First-principles data

Task: estimate the r²SCAN, from the optical spectrum result for Ga7Au3Ho in R-3c, No. 167.
Answer: plasma frequency of the conduction electrons 3.66 eV